Calculated properties

* substitutional N on the O site in amorphous In-Ga-O (In:Ga = 1:2), O site with original O–Ga bond lengths of 1.88, 1.94, 2.03 and 2.07 Å, EF at the CBM, referenced to ½N2 and ½O2: HSE06 (remark: a learned potential made the glass; not checked against measurements, and a related check on crystals missed; a single hole may be bound too weakly; one site in one model) formation energy (charge 0) 5.23 eV
* CH2C(O)CH2O adsorbed on Cu(111): rev-vdW-DF2 net Bader charge on the adsorbate -1.08 e, work function change on adsorption (one adsorbate per 0.9 nm²) -0.57 eV, highest harmonic wavenumber of the adsorbate 3116 cm-1
* amorphous Si3N4 surface with 4.3 NH2 nm⁻² and 4.3 NH nm⁻², tricarbonyl(trimethylenemethane)ruthenium adsorbed on a full inhibitor layer of CF3COOH (bound by CF3COOH + NH2* → C2O2F3* + NH3; 3.4 per nm²), 1.16 nm² supercell: rev-vdW-DF2//r²SCAN+rVV10 (remark: not checked against measurements; one patch of a glass that a learned potential made; the slab has a lower form) molecular adsorption energy (negative if bound) -0.41 eV
* aqueous cleavage of the Ge-Si bond of GeH-Si at a corner of a ten-atom cage cut from silicon and capped with H, as on a (111) face, with Si elsewhere (a cluster model of SiGe) by OH⁻, direct mechanism with no adduct intermediate, 3 additional explicit waters, etchant concentration 1 mol/L: ωB97M-V/C-PCM//B3LYP-D4 (remark: this method missed its lab check; ωB97M-V's barriers for Ge and SiGe are far above those from measured etch rates) Gibbs energy barrier at 25 °C (largest rise from the reactants or any minimum reached first) 123.8 kJ/mol, log10 of the Eyring rate per bond in s⁻¹ (25 °C, 1 mol/L of etchant) -8.9
* elementary step Si2H6* → SiH3SiH2* + H* on the Si-terminated (011) surface of PtSi (axes b < a < c): harmonic transition-state theory on r²SCAN+rVV10//rev-vdW-DF2 (remark: the same calculation in rev-vdW-DF2 missed its lab check on barriers) log10 of the forward rate constant in s⁻¹ (200 °C) 10.5, log10 of the forward rate constant in s⁻¹ (300 °C) 10.7, log10 of the forward rate constant in s⁻¹ (400 °C) 10.9, log10 of the backward rate constant in s⁻¹ (300 °C, per site at unit coverages) -3.0, log10 of the reaction probability per collision from the gas (300 °C) -1.2
* amorphous Ga-Zn oxide (Ga:Zn = 2:1), O atom (neighbours Ga at 1.83 Å (which has 4 O), Ga at 1.83 Å (3 O), Zn at 2.06 Å (5 O); 3.17 Å from the defect) at an O vacancy (charge +1; the missing O was bonded to 3 Ga; nearest metals Ga at 1.9 Å, Ga at 2.1 Å, Ga at 2.4 Å, Ga at 2.8 Å and Zn at 3.1 Å): HSE06 on r²SCAN geometries (remark: not checked against measurements; a learned potential made the glass; this form is never the stable one in HSE06) isotropic ¹⁷O hyperfine coupling -41.4 MHz, principal ¹⁷O hyperfine value (smallest in size) -31.4 MHz, principal ¹⁷O hyperfine value (middle in size) -32.0 MHz, principal ¹⁷O hyperfine value (largest in size) -60.8 MHz
* bare W(110), reaction Hf(NMe2)4 → C8H23HfN4* + H* (by C-H scission; Hf(NMe2)4 = tetrakis(dimethylamido)hafnium) at a full inhibitor layer of trimethoxy(phenyl)silane (bound by SiPh(OMe)3 → SiC9H13O3* + ½ H2; 1.3 per nm²), less one molecule per cell,, 1.48 nm² cell: r²SCAN+rVV10 (remark: not checked against measurements) transition-state energy (relative to the separated reactants) -2.53 eV, activation barrier (from the adsorbed state) 0.32 eV, shift of the transition-state energy by the inhibitor (inhibited less uninhibited surface, each at its best site) 1.08 eV, reaction energy (from the separated reactants to the adsorbed products) -4.08 eV
* C2H5* → CH3* + CH2* over the Si-terminated (011) facet of RhSi (MnP-type structure, b < a < c): r²SCAN+rVV10//rev-vdW-DF2 (remark: not checked against measurements) reaction energy (each species adsorbed separately) 0.25 eV
* the reaction CH2CH* → CH2* + CH* on Rh(211): harmonic transition-state theory on RPBE//rev-vdW-DF2 log10 of the forward rate constant in s⁻¹ (200 °C) 1.3, log10 of the forward rate constant in s⁻¹ (300 °C) 3.3, log10 of the forward rate constant in s⁻¹ (400 °C) 4.7, log10 of the backward rate constant in s⁻¹ (300 °C, per site at unit coverages) 1.7
* reaction Si3H8* → SiH3SiH2* + SiH3* on Si-terminated tetragonal MoSi2(112) precovered with 12.1 O per nm², surface cell area 1.24 nm²: optB88-vdW//rev-vdW-DF2 (remark: not checked against measurements; the surface itself rearranges; the layer has a lower arrangement that the search missed; may include a further rebuilding of the surface) reaction energy (each species adsorbed separately) 0.23 eV
* isolated neutral V–Pb diatomic system, lowest-energy state found, ratio of the interatomic potential to the unscreened nuclear repulsion: scalar-relativistic r²SCAN (remark: not checked against measurements) screening function (0.7 Å apart) 0.0200, screening function (0.8 Å apart) 0.0137, screening function (0.9 Å apart) 0.00967
* clean RuAl(110), surface Al atom (bonded to 6 Ru and 2 Al, and to O of the adsorbate; 0.1 Å above the adsorbate-free surface's top heavy atom) beside intact adsorbed AlMe2(OiPr), 1.00 nm⁻² coverage: r²SCAN+rVV10 (remark: at best metastable, as a reacted form is lower) shortest bond length Al-Ru 2.60 Å, longest bond length Al-Ru 2.68 Å, shortest bond length Al-Al 2.98 Å, longest bond length Al-Al 2.99 Å, bond length Al-O (to the adsorbate) 1.93 Å
* stack of amorphous SiO2 on monolayer MoS2, at interface 2: TASK (remark: one small model of the interface; the same calculation in HSE06 missed its lab check) valence band offset (VBM of monolayer MoS2 less that of amorphous SiO2) 2.40 eV, conduction band offset (CBM of amorphous SiO2 less that of monolayer MoS2) 4.34 eV
* the reaction cyclo[C(CH2CH3)(SiH3)CHCHCHCH]* → cyclo[C(CH2CH3)(SiH2)CHCHCHCH]* + H* on Si-terminated CoSi2(111): rev-vdW-DF2 Si-H distance in the transition state (breaking bond) 1.60 Å, magnitude of the transition state's imaginary frequency (rigid slab) 264 cm-1, net Bader charge on the adsorbate in the transition state -1.31 e, zero-point correction to the forward barrier -0.06 eV
* gas-phase dissociative ionization e⁻ + c-C3F6O → C2F3O (SMILES F[C]1OC1(F)F) + CF3⁺ + 2 e⁻, parent molecule: hexafluoropropylene oxide: CCSD(T)//ωB97X-D3(BJ) thermochemical threshold energy at 0 K 13.28 eV
* ordered In0.125Al0.875N [Cm, monoclinic], substitutional As on the N site, alloy with ordered site occupancy, 2a crystallographic site with 4 adjacent aluminum atoms, 1.94 Å away on average: r²SCAN with HSE06 band edges (remark: a further charge may be stable; a charge may not be stable) highest stable charge 6 e
* monoclinic ZrO2 [P21/c], Al on Zr's site next to a vacancy of O, charge -1, on the O site with 4 Zr at 2.15 to 2.27 Å, atom: Zr with 6 O at 2.07 to 2.30 Å, 2.1 Å from the defect: r²SCAN (remark: the vacancy's electrons may be shared out unevenly) Bader charge of Zr (ground state) 2.12 e, change in the Bader charge of Zr (from the perfect crystal) -0.54 e
* gas-phase protolysis Pt(CH3)2(cod) + HCl → Pt(CH3)(cod)Cl + CH4, cod: 1,5-cyclooctadiene: PW6B95-D3(BJ)//ωB97X-D3(BJ) (remark: the same calculation in ωB97M-V missed its lab check on activation energies) activation enthalpy at 298 K (from separated reactants, singlet path) 43.2 kJ/mol
* gaseous TaCl4(NH2), name: amidotetrachlorotantalum: ωB97X-D3(BJ) shortest Ta-Cl distance (center to ligand) 2.287 Å, longest Ta-Cl distance (center to ligand) 2.321 Å, Ta-N distance 1.947 Å, smallest Cl-Ta-Cl angle 92 degrees, largest Cl-Ta-Cl angle 171 degrees, smallest Cl-Ta-N angle 86 degrees
* the gas-phase reaction CH3N(CH3)CH2CHCH2 → HN(CH3)2 + CH2CCH2: ωB97M(2)//PBE0-D3(BJ) (remark: not checked against measurements) reaction enthalpy at 298 K 122.1 kJ/mol
* SiOCH model surface of methylated a-SiO2 (2.8 Si-CH3/nm², 1.4 OH/nm²), reaction O-H* + Si2Cl6 → O-Si(SiCl3)Cl2* + HCl at a full inhibitor layer of (dimethylamino)trimethylsilane (bound by SiMe3(NMe2) + H* → SiC3H9* + C2H7N; 0.7 per nm²), 1.45 nm² supercell: HSE06-D3(BJ)//r²SCAN+rVV10 (remark: not checked against measurements; one patch of a glass that a learned potential made; the slab may have a lower form) transition-state energy (relative to the separated reactants) 0.79 eV, activation barrier (from the adsorbed state) 1.47 eV, shift of the transition-state energy by the inhibitor (inhibited less uninhibited surface, each at its best site) 0.61 eV, reaction energy (from the separated reactants to the adsorbed products) -0.44 eV, reaction energy (from the separated reactants to the separated products) -0.12 eV
* magnesium metal [P6_3/mmc, hexagonal], (10-12) coherent twin boundary: PBEsol on r²SCAN geometries (remark: not checked against measurements) fault energy 129 mJ/m²
* the gas-phase reaction Si(OEt)4 + H2O → Si(OH)(OEt)3 + EtOH: PBE0-D3(BJ) (remark: not checked against measurements; the barrier from the reactants' complex may be much higher) activation enthalpy at 298 K (one step, from separated reactants) 80.7 kJ/mol, activation entropy at 298 K and 1 bar (one step, from separated reactants) -168 J/(mol K)
* amorphous InGaZnO4 of low density (5.24 g/cm³), In atom (bonded to 4 O; to 5 O without the defect; 2.28 Å from the defect) at an O vacancy (charge 0; the missing O was bonded to 1 In, 1 Ga and 1 Zn; nearest metals Ga at 1.5 Å, Zn at 1.7 Å, In at 2.3 Å, Zn at 3.0 Å and Zn at 3.2 Å): HSE06 on r²SCAN geometries (remark: such values missed their lab check, which had only other elements; a learned potential made the glass; the structure isn't a minimum in HSE06) quadrupole coupling C_Q of ¹¹⁵In 410 MHz
* gas-phase dissociative ionization e⁻ + SiH2(nPr) → SiH2 + nPr⁺ (rearranged) + 2 e⁻: CCSD(T)//ωB97X-D3(BJ) (remark: not checked against measurements) thermochemical threshold energy at 0 K 9.88 eV
* near-interface Si dangling bond with three O neighbours in SiO2/Si(001) (model 2), 2.6 Å into the amorphous SiO2 from interface 1, total charge +1, reaction: Si-H + H on an anion → bare Si + H2: r²SCAN (remark: one path at one site in one model; the same calculation in HSE06 missed its lab check) reverse barrier 0.23 eV
* clean TiN(100), C atom (bonded to 2 H, O and C) of intact adsorbed SiMe3(OEt), 0.86 nm⁻² coverage: r²SCAN+rVV10 shortest bond length C-H 1.09 Å, longest bond length C-H 1.10 Å, bond length C-O 1.44 Å, bond length C-C 1.51 Å, height above the adsorbate-free surface's top heavy atom 2.9 Å
* amorphous In-Ga-Zn oxide (In:Ga:Zn = 10:1:1), O atom (bonded to 3 In at 2.05 to 2.16 Å), defect-free, quenched sample 4: LAK on r²SCAN geometries (remark: such values missed their lab check; a learned potential made the glass) quadrupole coupling C_Q of ¹⁷O 4.34 MHz
* adsorption structure of F2 on bare, non-hydroxylated α-Al2O3(0001), coverage 0.73 per nm², reacted: split into 2 × F (on Al), 1 F-F bond opened: r²SCAN+rVV10 (remark: the gap nearly closes, so it's sensitive to the cell and method) nonlocal dispersion term of the adsorption energy -0.06 eV
* NiCuSb2 [P-3m1, trigonal]: r²SCAN with spin–orbit coupling + Boltzmann transport (remark: the same calculation in r2SCAN missed its lab check) phonon-limited resistivity at 673 K (along a) 19.0 μΩ cm, phonon-limited resistivity at 673 K (along c) 32.9 μΩ cm, phonon-limited resistivity at 673 K (averaged over directions) 22.1 μΩ cm
* NiAl [Pm-3m], free-standing 1.82 nm thick (110) film, 9 atomic layers, with 8.6 H atoms/nm² adsorbed in an ordered layer on the top face, 300 K, current along [001]: PBEsol on rescaled r²SCAN geometries (remark: not checked against measurements) ballistic conductance per width (Fermi level shifted by -0.2 eV) 20.2 G₀/nm, ballistic conductance per width (Fermi level shifted by -0.1 eV) 19.4 G₀/nm, ballistic conductance per width (Fermi level shifted by +0.1 eV) 18.6 G₀/nm, ballistic conductance per width (Fermi level shifted by +0.2 eV) 18.5 G₀/nm
* amorphous oxide with a metal composition of In:Ga:Zn = 2:3:1, Ga atom (bonded to 4 O at 1.81 to 1.91 Å), pristine, quenched model 1: HSE06 on r²SCAN geometries (remark: such values missed their lab check; a learned potential made the glass; the sign means little, as η is near 1) quadrupole coupling C_Q of ⁷¹Ga -10.1 MHz